r2SCAN gives an H atom (neighbours In at 1.85 Å (which has 4 O), In at 2.04 Å (5 O); nearest O at 2.77 and 2.81 Å) at an O vacancy holding one H (charge -1; as H on metal; the missing O was bonded to 2 In and 1 Ga; nearest metals Ga at 1.9 Å, In at 2.0 Å, In at 2.2 Å, Zn at 3.3 Å and Zn at 3.4 Å) in low-density amorphous InGaZnO₄ (4.75 g/cm³) (remark: such values missed their lab check, which had only other elements; a learned potential made the glass; the structure isn't a minimum in HSE06; metals trap two of the electrons, and in HSE06 such forms are almost never as stable as charge +1) a quadrupole coupling C_Q of ²H of 0.052 MHz and a field-gradient asymmetry η of 0.23.